Relaxed structures from a DFT study of Ca on Al's site next to Mg on Al's site in Al2O3 (R-3c)

They can include metastable forms and reference structures, such as a clean host or a free molecule. Learned potentials proposed many of the starting structures, and made any amorphous part.

A periodic cell (Al74CaMgO114, charge -1, net moment 1 μB), relaxed in DD-r2SCAN (32.2% exact exchange):
190
Lattice="4.7188 10.8976 -4.2966 7.0782 -9.5354 -4.2966 -11.797 -1.3622 -4.2966" pbc="T T T"
O -0.727 -1.475 -11.808
O 1.634 0.111 -11.828
O -0.906 1.365 -11.831
Al 0 0.002 -10.979
Al 0.007 -2.716 -10.495
Al -2.357 1.365 -10.502
Al 2.367 1.36 -10.505
O -3.803 -4.089 -9.671
O 0.924 -4.076 -9.66
O -1.629 -2.789 -9.668
O 3.08 -2.829 -9.671
O -3.978 -1.253 -9.681
O 5.438 -1.252 -9.672
O 0.729 -1.244 -9.67
O -1.438 0.01 -9.674
O 3.273 -0.002 -9.67
O -3.982 1.251 -9.668
O 0.726 1.255 -9.683
O 5.441 1.25 -9.663
O -1.638 2.836 -9.673
O 3.084 2.836 -9.681
O -3.804 4.083 -9.665
O 0.915 4.083 -9.676
O -1.643 5.343 -9.658
O -1.584 -5.211 -9.628
Al -4.743 -5.432 -8.815
Al 0.015 -5.441 -8.824
Al 2.362 -1.354 -8.824
Al 7.07 -1.361 -8.831
Al -2.351 -1.346 -8.829
Al -4.709 2.715 -8.831
Al 0.002 2.722 -8.837
Al 4.714 2.725 -8.833
Al -2.362 6.812 -8.83
Al 2.349 -4.072 -8.354
Al 9.439 -0.007 -8.352
Al -2.359 4.091 -8.356
Al 2.361 4.076 -8.359
Al -4.732 8.162 -8.357
Al -4.727 -8.144 -8.329
Al -2.333 -4.08 -8.34
Al -4.715 -0.016 -8.349
Al 0.012 0.01 -8.35
Al 4.711 0.008 -8.346
O -0.745 1.481 -7.551
O 4.013 3.999 -7.557
O -0.909 -9.554 -7.504
O -3.075 -8.286 -7.533
O -5.465 -6.698 -7.477
O -0.725 -6.711 -7.544
O -3.271 -5.448 -7.518
O 1.445 -5.448 -7.521
O -5.443 -4.207 -7.516
O -0.705 -4.188 -7.493
O 3.964 -4.182 -7.512
O -3.055 -2.621 -7.514
O 1.635 -2.608 -7.52
O 6.345 -2.614 -7.529
O -5.539 -1.43 -7.536
O -0.905 -1.351 -7.516
O 3.811 -1.374 -7.541
O 8.527 -1.378 -7.519
O -7.491 -0.138 -7.48
O -3.073 -0.112 -7.52
O 1.644 -0.107 -7.526
O 6.36 -0.113 -7.523
O -5.388 1.486 -7.516
O 3.997 1.484 -7.529
O 8.719 1.47 -7.52
O -3.259 2.735 -7.516
O 1.436 2.722 -7.541
O 6.171 2.723 -7.526
O -5.432 3.979 -7.518
O -0.73 3.984 -7.536
O 8.709 3.973 -7.514
O -7.801 5.551 -7.519
O -3.087 5.561 -7.518
O 1.639 5.561 -7.536
O -5.634 6.804 -7.505
O -0.92 6.81 -7.523
O -3.088 8.064 -7.526
Al -7.091 -6.812 -6.673
Al -2.354 -6.811 -6.689
Al 2.347 -6.816 -6.682
Al -4.684 -2.75 -6.683
Al 0.008 -2.716 -6.673
Al 4.712 -2.714 -6.68
Al -7.023 1.384 -6.68
Al -2.355 1.364 -6.685
Al 7.08 1.363 -6.679
Al -4.719 5.45 -6.677
Al 0 5.449 -6.707
Al 4.72 5.455 -6.695
Al -2.355 9.528 -6.675
Al 9.461 -2.708 -6.639
Al 2.358 1.369 -6.608
Al 2.35 -9.531 -6.201
Al -4.726 -5.461 -6.202
Al 0 -5.443 -6.207
Al 4.671 -5.421 -6.203
Al -7.013 -1.357 -6.206
Al -2.35 -1.362 -6.205
Al 7.083 -1.364 -6.208
Al 2.367 -1.347 -6.206
Al -4.7 2.728 -6.21
Al -0.007 2.725 -6.228
Al 4.721 2.733 -6.221
Al -2.368 6.815 -6.211
Al 2.351 6.828 -6.224
Al 7.072 6.794 -6.205
Mg -9.41 2.751 -6.047
O 3.082 2.717 -5.471
O 3.074 -8.065 -5.364
O 0.91 -6.813 -5.381
O 5.57 -6.813 -5.365
O -1.637 -5.562 -5.384
O 3.062 -5.557 -5.366
O -8.718 -3.993 -5.366
O -3.993 -3.988 -5.374
O 0.723 -3.981 -5.364
O 5.415 -3.966 -5.361
O -6.151 -2.734 -5.364
O -1.448 -2.73 -5.376
O 3.263 -2.723 -5.366
O -8.713 -1.485 -5.401
O -3.972 -1.485 -5.354
O 0.714 -1.489 -5.381
O 5.451 -1.479 -5.377
O -1.644 0.114 -5.37
O 3.14 0.082 -5.433
O -8.451 1.234 -5.389
O 0.835 1.344 -5.447
O -3.791 1.369 -5.366
O 5.659 1.366 -5.386
O -6.345 2.619 -5.378
O -1.644 2.629 -5.374
O -4.002 4.202 -5.37
O 0.704 4.23 -5.425
O 5.463 4.203 -5.391
O -1.47 5.452 -5.378
O 3.287 5.491 -5.399
O 0.706 6.715 -5.392
O 5.446 6.696 -5.364
O 3.071 8.281 -5.362
O 0.91 9.539 -5.365
O 7.666 -5.557 -5.293
O -6.28 0.092 -5.325
Al 0.002 -0.008 -4.552
Al 2.389 4.15 -4.611
Al 4.705 -8.182 -4.529
Al -2.354 -4.092 -4.543
Al 2.348 -4.083 -4.526
Al -9.427 -0.022 -4.535
Al -4.683 -0.004 -4.518
Al 4.73 0.005 -4.547
Al -2.383 4.089 -4.532
Al 4.708 8.155 -4.521
Al 2.355 -6.814 -4.059
Al -4.722 -2.726 -4.06
Al -0.01 -2.713 -4.052
Al 4.709 -2.717 -4.058
Al -7.067 1.325 -4.071
Al -2.347 1.373 -4.061
Al 4.735 5.432 -4.061
Al -0.055 5.451 -4.103
Ca 2.337 1.453 -3.741
O 3.835 4.054 -3.291
O 1.596 5.38 -3.315
O 1.639 -5.349 -3.221
O -0.917 -4.082 -3.231
O 3.801 -4.089 -3.217
O 1.627 -2.875 -3.21
O -3.097 -2.844 -3.219
O -5.429 -1.262 -3.203
O -0.813 -1.28 -3.236
O 3.997 -1.256 -3.221
O 1.293 -0.243 -3.185
O -3.274 0.014 -3.213
O -5.441 1.251 -3.209
O -0.708 1.283 -3.222
O -3.102 2.837 -3.224
O 1.398 3.268 -3.24
O -0.99 4.128 -3.217
Al -2.389 -1.367 -2.383
Al 2.359 -1.413 -2.375
Al -0.118 2.796 -2.311
Al -0.016 -0.045 -1.918
O -1.641 -0.111 -1.07
O 0.754 1.488 -1.149
O 0.898 -1.39 -1.026

A periodic cell (Al74CaMgO114, charge -2), relaxed in DD-r2SCAN (32.2% exact exchange):
190
Lattice="4.7188 10.8976 -4.2966 7.0782 -9.5354 -4.2966 -11.797 -1.3622 -4.2966" pbc="T T T"
O -0.7 -1.515 -11.859
O -0.83 1.308 -11.92
O 1.659 0.111 -11.836
Al 0.016 -0.037 -10.955
Al 0.011 -2.722 -10.505
Al 2.349 1.363 -10.511
Ca -2.338 1.353 -10.223
O 0.862 -1.328 -9.761
O -1.639 -5.373 -9.661
O -3.811 -4.103 -9.673
O 0.919 -4.103 -9.673
O -1.632 -2.915 -9.662
O 3.105 -2.854 -9.663
O -4 -1.257 -9.669
O 5.448 -1.251 -9.673
O -1.315 -0.329 -9.708
O 3.296 0.008 -9.673
O 0.723 1.305 -9.731
O 5.454 1.254 -9.67
O 3.092 2.836 -9.673
O -3.809 4.088 -9.674
O 0.955 4.122 -9.659
O -1.649 5.461 -9.689
O -4.312 1.239 -9.627
O -1.492 3.137 -9.626
Al -4.72 -5.458 -8.829
Al -0.001 -5.453 -8.828
Al -2.33 -1.428 -8.818
Al 2.375 -1.361 -8.835
Al 7.08 -1.36 -8.829
Al -4.768 2.749 -8.819
Al 0.046 2.741 -8.824
Al 4.723 2.723 -8.83
Al -2.366 6.855 -8.831
Al -4.713 -8.192 -8.363
Al -2.36 -4.108 -8.354
Al 2.359 -4.087 -8.36
Al -4.767 0.004 -8.362
Al 4.716 -0.004 -8.355
Al 9.439 0 -8.359
Al -2.316 4.139 -8.354
Al 2.371 4.096 -8.357
Al -4.727 8.17 -8.356
Mg 0.017 -0.045 -8.302
O -3.083 -0.092 -7.56
O 8.629 1.423 -7.622
O -3.28 2.728 -7.556
O 8.712 4.07 -7.61
O -5.616 6.774 -7.56
O -0.905 -9.533 -7.522
O -3.061 -8.268 -7.546
O -5.425 -6.683 -7.537
O -0.72 -6.709 -7.513
O 1.447 -5.455 -7.526
O -3.269 -5.449 -7.515
O -5.441 -4.19 -7.529
O -0.722 -4.225 -7.512
O 3.998 -4.206 -7.523
O -3.118 -2.644 -7.525
O 1.641 -2.633 -7.512
O 6.364 -2.623 -7.515
O -5.648 -1.362 -7.514
O 3.844 -1.391 -7.527
O 8.527 -1.374 -7.522
O 1.758 -0.137 -7.49
O 6.346 -0.126 -7.524
O -5.477 1.474 -7.468
O 3.996 1.477 -7.528
O -0.778 1.585 -7.53
O 1.457 2.734 -7.521
O 6.143 2.731 -7.535
O -5.456 3.976 -7.52
O -0.702 4.049 -7.468
O 3.991 3.981 -7.517
O -7.803 5.539 -7.52
O -3.077 5.574 -7.516
O 1.646 5.569 -7.512
O -0.909 6.838 -7.504
O -3.083 8.071 -7.522
O -0.979 -1.481 -7.447
Al -7.067 -6.793 -6.698
Al -2.358 -6.811 -6.68
Al 2.364 -6.813 -6.682
Al -4.729 -2.724 -6.684
Al 0 -2.746 -6.674
Al 4.727 -2.738 -6.683
Al 9.441 -2.735 -6.677
Al -7.097 1.361 -6.668
Al -2.363 1.372 -6.697
Al 2.361 1.353 -6.689
Al 7.062 1.361 -6.699
Al -4.714 5.448 -6.684
Al 4.717 5.446 -6.68
Al 0.012 5.479 -6.664
Al -2.355 9.543 -6.679
Al 2.372 -9.53 -6.202
Al 0.004 -5.456 -6.208
Al 4.717 -5.465 -6.202
Al -4.726 -5.443 -6.198
Al -7.083 -1.352 -6.209
Al -2.346 -1.383 -6.212
Al 2.365 -1.359 -6.219
Al 7.082 -1.362 -6.204
Al -9.444 2.714 -6.209
Al -4.731 2.716 -6.21
Al -0.024 2.744 -6.222
Al 4.717 2.711 -6.203
Al -2.354 6.813 -6.204
Al 2.364 6.815 -6.206
Al 7.08 6.811 -6.211
O 3.083 -8.051 -5.389
O 0.911 -6.81 -5.375
O 5.642 -6.818 -5.389
O -1.621 -5.553 -5.364
O 7.802 -5.561 -5.379
O 3.064 -5.537 -5.405
O -8.721 -3.966 -5.377
O -3.998 -3.969 -5.365
O 0.721 -3.982 -5.369
O 5.438 -3.986 -5.373
O -6.161 -2.694 -5.367
O 3.274 -2.723 -5.373
O -8.712 -1.474 -5.377
O -3.99 -1.465 -5.38
O 0.722 -1.481 -5.368
O 5.443 -1.489 -5.365
O -6.359 0.11 -5.361
O -1.639 0.114 -5.383
O 5.544 1.299 -5.387
O -8.522 1.358 -5.373
O -3.806 1.364 -5.378
O 0.902 1.364 -5.387
O -6.361 2.615 -5.358
O -1.649 2.626 -5.357
O 3.074 2.611 -5.373
O -3.994 4.186 -5.381
O 0.725 4.2 -5.357
O 5.395 4.213 -5.363
O -1.443 5.463 -5.353
O 3.256 5.452 -5.366
O 0.728 6.702 -5.366
O 5.437 6.698 -5.38
O 3.083 8.274 -5.381
O 0.906 9.508 -5.408
O -1.454 -2.746 -5.334
O 3.071 0.1 -5.344
Al 4.724 -8.178 -4.461
Al -2.363 -4.092 -4.525
Al 2.359 -4.083 -4.539
Al -9.438 -0.006 -4.537
Al -4.717 0.002 -4.536
Al -0.002 -0.002 -4.546
Al 4.695 -0.025 -4.531
Al -2.362 4.093 -4.53
Al 2.354 4.08 -4.534
Al 4.72 8.17 -4.538
Al 2.369 -6.804 -4.069
Al -4.713 -2.715 -4.059
Al -0.008 -2.726 -4.058
Al 4.72 -2.727 -4.062
Al -7.077 1.361 -4.054
Al -2.358 1.366 -4.068
Al 2.353 1.357 -4.066
Al 0.002 5.444 -4.052
Al 4.698 5.449 -4.06
O 1.629 -5.335 -3.228
O -0.91 -4.089 -3.212
O 3.797 -4.071 -3.23
O -3.082 -2.834 -3.224
O 1.631 -2.833 -3.226
O -0.726 -1.252 -3.23
O 3.993 -1.258 -3.22
O -5.44 -1.245 -3.23
O -3.273 0.001 -3.236
O 1.44 -0.004 -3.232
O -0.723 1.25 -3.236
O -5.439 1.255 -3.228
O 3.98 1.25 -3.207
O -3.084 2.833 -3.228
O 1.633 2.832 -3.232
O -0.913 4.085 -3.222
O 3.795 4.081 -3.221
O 1.636 5.334 -3.219
Al -2.36 -1.359 -2.385
Al 2.352 -1.36 -2.387
Al -0.004 2.718 -2.387
Al -0.009 0.003 -1.911
O 0.913 -1.361 -1.088
O -1.646 -0.12 -1.097
O 0.752 1.475 -1.118

A periodic cell (Al74CaMgO114), relaxed in r2SCAN:
190
Lattice="4.7594 10.9914 -4.332 7.1392 -9.6175 -4.332 -11.8986 -1.3739 -4.332" pbc="T T T"
O -0.728 -1.487 -11.9
O 1.646 0.115 -11.931
O -0.91 1.381 -11.935
Al 0.001 0.014 -11.071
Al -2.279 -3.957 -10.913
Al 0.056 -2.707 -10.569
Al -2.38 1.38 -10.585
Al 2.393 1.369 -10.586
O -3.811 -4.13 -9.775
O -4.005 -1.271 -9.758
O -1.446 0.02 -9.751
O 0.735 1.271 -9.766
O -1.655 2.862 -9.757
O 3.114 2.86 -9.763
O 0.926 4.119 -9.758
O -1.588 -5.213 -9.699
O 0.934 -4.102 -9.736
O 3.107 -2.853 -9.749
O -1.599 -2.768 -9.712
O 5.494 -1.275 -9.75
O 0.752 -1.236 -9.745
O 3.309 -0.004 -9.75
O -4.02 1.257 -9.748
O 5.494 1.254 -9.741
O -3.841 4.118 -9.745
O -1.66 5.392 -9.739
Al -4.788 -5.472 -8.887
Al 0.032 -5.48 -8.889
Al 2.394 -1.361 -8.89
Al 7.136 -1.383 -8.903
Al -2.369 -1.33 -8.883
Al -4.755 2.737 -8.911
Al 0.001 2.747 -8.921
Al 4.757 2.741 -8.912
Al -2.384 6.871 -8.908
Al -4.77 -8.202 -8.375
Al 2.367 -4.098 -8.417
Al -4.763 -0.019 -8.416
Al 0.019 0.014 -8.413
Al 4.761 0.005 -8.414
Al 9.529 -0.003 -8.425
Al -2.387 4.124 -8.429
Al 2.384 4.105 -8.431
Al -4.769 8.233 -8.429
Al -2.345 -4.115 -8.347
O -0.917 -9.637 -7.565
O -3.099 -8.355 -7.6
O -0.739 -6.766 -7.621
O -3.296 -5.497 -7.582
O 1.456 -5.494 -7.582
O -5.481 -4.238 -7.586
O 3.992 -4.218 -7.574
O 6.409 -2.66 -7.59
O -3.082 -2.64 -7.57
O 1.651 -2.624 -7.578
O -5.597 -1.434 -7.592
O -0.911 -1.351 -7.565
O 3.85 -1.384 -7.599
O 8.621 -1.413 -7.573
O -3.104 -0.111 -7.578
O 1.661 -0.106 -7.582
O 6.429 -0.129 -7.583
O -5.446 1.498 -7.584
O -0.752 1.493 -7.612
O 4.04 1.491 -7.594
O 8.799 1.477 -7.581
O 1.453 2.739 -7.608
O 6.227 2.741 -7.588
O -3.296 2.757 -7.583
O -5.487 4.013 -7.579
O -0.741 4.011 -7.615
O 4.046 4.033 -7.613
O 8.782 4.004 -7.575
O -7.887 5.596 -7.572
O -3.116 5.609 -7.584
O 1.658 5.608 -7.598
O -5.684 6.862 -7.565
O -0.921 6.865 -7.579
O -3.111 8.131 -7.587
O -5.513 -6.747 -7.535
O -0.704 -4.219 -7.539
Al 0.002 5.478 -6.796
Al 4.769 5.505 -6.757
Al -7.157 -6.869 -6.731
Al -2.37 -6.873 -6.739
Al 2.358 -6.882 -6.738
Al -4.73 -2.765 -6.735
Al 0.014 -2.729 -6.721
Al 4.748 -2.738 -6.732
Al -7.09 1.391 -6.748
Al -2.384 1.377 -6.744
Al 2.381 1.368 -6.663
Al 7.149 1.368 -6.734
Al -4.756 5.491 -6.735
Al -2.372 9.609 -6.733
Al 4.686 -5.46 -6.252
Al -7.079 -1.368 -6.257
Al 7.135 -1.375 -6.252
Al -4.751 2.745 -6.264
Al -0.02 2.732 -6.299
Al 4.783 2.744 -6.285
Al -2.395 6.874 -6.268
Al 2.369 6.9 -6.279
Al 7.132 6.857 -6.25
Al 2.373 -9.619 -6.248
Al -4.77 -5.505 -6.247
Al 0.005 -5.485 -6.246
Al -2.368 -1.369 -6.24
Al 2.389 -1.357 -6.245
Mg -9.455 2.785 -5.977
O 3.149 0.088 -5.462
O 0.85 1.375 -5.477
O 3.126 2.708 -5.528
O 0.71 4.243 -5.508
O 3.097 -8.137 -5.407
O 0.914 -6.875 -5.426
O 5.603 -6.861 -5.399
O -1.649 -5.611 -5.428
O 3.078 -5.605 -5.408
O -8.796 -4.025 -5.409
O -4.025 -4.022 -5.417
O 0.73 -4.011 -5.401
O 5.462 -4 -5.409
O -6.203 -2.758 -5.407
O -1.46 -2.75 -5.412
O 3.292 -2.746 -5.408
O -8.788 -1.5 -5.442
O -4.005 -1.498 -5.393
O 0.723 -1.498 -5.421
O 5.496 -1.491 -5.42
O -6.338 0.094 -5.375
O -1.654 0.12 -5.407
O -8.527 1.227 -5.441
O -3.83 1.378 -5.413
O 5.708 1.369 -5.432
O -6.416 2.644 -5.431
O -1.667 2.649 -5.427
O -4.053 4.234 -5.418
O 5.498 4.239 -5.436
O -1.506 5.478 -5.44
O 3.303 5.558 -5.435
O 0.729 6.731 -5.388
O 5.486 6.753 -5.402
O 3.101 8.357 -5.405
O 0.924 9.611 -5.403
O 7.727 -5.603 -5.33
Al 2.45 4.158 -4.789
Al 4.741 -8.252 -4.565
Al -2.372 -4.129 -4.583
Al 2.367 -4.115 -4.561
Al -9.508 -0.031 -4.569
Al -4.727 -0.005 -4.558
Al 0.016 -0.002 -4.596
Al 4.746 0.011 -4.584
Al -2.438 4.099 -4.576
Al 4.75 8.232 -4.563
Al -0.152 5.476 -4.187
Al 2.375 -6.873 -4.09
Al -4.763 -2.749 -4.09
Al -0.009 -2.733 -4.079
Al 4.749 -2.739 -4.086
Al -7.125 1.331 -4.105
Al -2.369 1.381 -4.096
Al 4.772 5.478 -4.082
Ca 2.313 1.543 -3.715
O -0.926 -4.115 -3.253
O -0.81 -1.279 -3.259
O -0.701 1.319 -3.251
O -3.143 2.855 -3.253
O 1.403 3.519 -3.264
O -1.03 4.145 -3.254
O 3.84 4.089 -3.329
O 1.447 5.023 -3.304
O 1.654 -5.394 -3.246
O 3.833 -4.122 -3.244
O -3.127 -2.871 -3.233
O 1.64 -2.895 -3.232
O -5.474 -1.274 -3.228
O 4.035 -1.269 -3.246
O 1.32 -0.221 -3.218
O -3.301 0.013 -3.238
O 4.308 1.234 -3.215
O -5.492 1.258 -3.237
Al -2.404 -1.372 -2.406
Al 2.383 -1.416 -2.403
Al -0.168 2.832 -2.3
Al -0.009 -0.042 -1.939
O 0.776 1.525 -1.195
O -1.65 -0.105 -1.081
O 0.907 -1.395 -1.037

A periodic cell (Al74CaMgO114, charge -1, net moment 1 μB), relaxed in r2SCAN:
190
Lattice="4.7594 10.9914 -4.332 7.1392 -9.6175 -4.332 -11.8986 -1.3739 -4.332" pbc="T T T"
O -0.732 -1.486 -11.905
O 1.649 0.112 -11.924
O -0.914 1.378 -11.928
Al 0.001 0.003 -11.071
Al 0.01 -2.737 -10.579
Al -2.377 1.377 -10.587
Al 2.387 1.372 -10.589
O -4.013 -1.263 -9.76
O 5.485 -1.263 -9.751
O -1.451 0.01 -9.754
O 0.732 1.266 -9.762
O -1.653 2.861 -9.752
O 3.11 2.86 -9.759
O 0.923 4.118 -9.754
O -1.603 -5.259 -9.71
O -3.837 -4.121 -9.749
O 0.931 -4.112 -9.739
O 3.106 -2.853 -9.75
O -1.641 -2.812 -9.748
O 0.736 -1.254 -9.749
O 3.302 -0.002 -9.749
O -4.017 1.262 -9.747
O 5.488 1.261 -9.742
O -3.836 4.118 -9.744
O -1.658 5.389 -9.737
Al -4.783 -5.479 -8.89
Al 0.012 -5.489 -8.901
Al -2.371 -1.357 -8.903
Al 2.382 -1.366 -8.898
Al 7.13 -1.369 -8.904
Al -4.751 2.739 -8.906
Al 0.001 2.746 -8.911
Al 4.755 2.749 -8.907
Al -2.383 6.871 -8.904
Al -4.767 -8.213 -8.401
Al -2.354 -4.117 -8.406
Al 2.369 -4.108 -8.421
Al -4.756 -0.015 -8.415
Al 0.012 0.01 -8.416
Al 4.751 0.009 -8.412
Al 9.523 -0.004 -8.42
Al -2.38 4.126 -8.423
Al 2.381 4.111 -8.425
Al -4.773 8.233 -8.424
O -0.917 -9.637 -7.564
O -3.101 -8.358 -7.594
O -0.731 -6.768 -7.605
O -3.3 -5.494 -7.579
O 1.458 -5.495 -7.583
O -5.491 -4.243 -7.577
O -0.712 -4.224 -7.555
O 4 -4.219 -7.574
O -3.081 -2.644 -7.576
O 1.649 -2.631 -7.582
O 6.398 -2.634 -7.591
O -5.588 -1.441 -7.597
O -0.913 -1.363 -7.578
O 3.844 -1.386 -7.603
O 8.599 -1.383 -7.578
O -3.1 -0.113 -7.582
O 1.658 -0.108 -7.588
O 6.414 -0.112 -7.584
O -5.437 1.499 -7.577
O -0.752 1.494 -7.614
O 4.031 1.497 -7.59
O 8.794 1.484 -7.583
O 1.447 2.746 -7.602
O 6.224 2.746 -7.588
O -3.288 2.758 -7.578
O -5.48 4.014 -7.581
O -0.737 4.017 -7.597
O 4.048 4.033 -7.621
O 8.785 4.008 -7.577
O -7.865 5.602 -7.58
O -3.114 5.609 -7.58
O 1.653 5.608 -7.597
O -5.682 6.864 -7.566
O -0.928 6.868 -7.584
O -3.114 8.133 -7.587
O -5.512 -6.756 -7.539
O -7.558 -0.139 -7.54
Al 0 5.494 -6.765
Al 4.76 5.499 -6.751
Al -7.151 -6.871 -6.73
Al -2.374 -6.87 -6.746
Al 2.368 -6.873 -6.739
Al -4.725 -2.773 -6.74
Al 0.008 -2.741 -6.73
Al 4.752 -2.738 -6.737
Al 9.546 -2.723 -6.692
Al -7.088 1.397 -6.736
Al -2.376 1.375 -6.742
Al 2.377 1.383 -6.665
Al 7.141 1.376 -6.735
Al -4.76 5.496 -6.735
Al -2.375 9.61 -6.732
Al -4.767 -5.508 -6.252
Al 0 -5.491 -6.257
Al 4.716 -5.471 -6.251
Al -7.075 -1.367 -6.253
Al -2.371 -1.374 -6.253
Al 2.386 -1.36 -6.256
Al 7.142 -1.375 -6.254
Al -0.007 2.748 -6.275
Al -4.742 2.75 -6.259
Al 4.76 2.756 -6.269
Al -2.389 6.874 -6.26
Al 2.375 6.883 -6.272
Al 7.133 6.852 -6.254
Al 2.37 -9.613 -6.25
Mg -9.497 2.767 -6.107
O 3.168 0.081 -5.479
O 0.843 1.353 -5.495
O 3.108 2.738 -5.516
O 0.708 4.268 -5.465
O 3.102 -8.134 -5.409
O 0.919 -6.872 -5.425
O 5.625 -6.873 -5.413
O -1.651 -5.61 -5.428
O 3.09 -5.605 -5.41
O -8.793 -4.027 -5.411
O -4.028 -4.022 -5.418
O 0.729 -4.016 -5.408
O 5.462 -3.999 -5.406
O -6.204 -2.758 -5.407
O -1.461 -2.755 -5.42
O 3.29 -2.746 -5.411
O -8.788 -1.498 -5.444
O -4.006 -1.498 -5.397
O 0.72 -1.502 -5.425
O 5.496 -1.491 -5.42
O -6.335 0.092 -5.368
O -1.658 0.114 -5.415
O -8.522 1.247 -5.428
O -3.824 1.38 -5.41
O 5.706 1.378 -5.43
O -6.4 2.642 -5.422
O -1.657 2.651 -5.418
O -4.036 4.238 -5.415
O 5.51 4.239 -5.435
O -1.483 5.5 -5.422
O 3.314 5.531 -5.443
O 0.713 6.776 -5.437
O 5.491 6.753 -5.409
O 3.097 8.351 -5.404
O 0.918 9.621 -5.409
O 7.735 -5.602 -5.339
Al 4.748 -8.25 -4.57
Al -2.375 -4.128 -4.582
Al 2.369 -4.119 -4.566
Al -9.507 -0.021 -4.575
Al -4.723 -0.005 -4.557
Al 0.002 -0.008 -4.591
Al 4.771 0.006 -4.583
Al -2.403 4.123 -4.571
Al 2.401 4.176 -4.635
Al 4.749 8.226 -4.56
Al 2.376 -6.873 -4.09
Al -4.762 -2.75 -4.091
Al -0.011 -2.738 -4.083
Al 4.749 -2.741 -4.089
Al -7.128 1.337 -4.102
Al -2.368 1.383 -4.092
Al -0.059 5.5 -4.135
Al 4.772 5.479 -4.094
Ca 2.358 1.457 -3.781
O 1.62 5.478 -3.369
O -0.925 -4.119 -3.257
O -0.82 -1.294 -3.262
O -3.127 2.862 -3.251
O 1.417 3.269 -3.264
O 3.866 4.094 -3.315
O 1.653 -5.396 -3.248
O 3.834 -4.124 -3.244
O -3.124 -2.87 -3.245
O 1.641 -2.9 -3.237
O -5.476 -1.273 -3.229
O 4.031 -1.266 -3.248
O 1.304 -0.244 -3.211
O -3.303 0.012 -3.24
O -5.487 1.262 -3.235
O -0.718 1.288 -3.249
O -0.994 4.165 -3.244
Al -2.41 -1.38 -2.405
Al 2.379 -1.424 -2.396
Al -0.101 2.818 -2.345
Al -0.015 -0.046 -1.932
O 0.759 1.497 -1.152
O -1.655 -0.113 -1.079
O 0.907 -1.402 -1.034
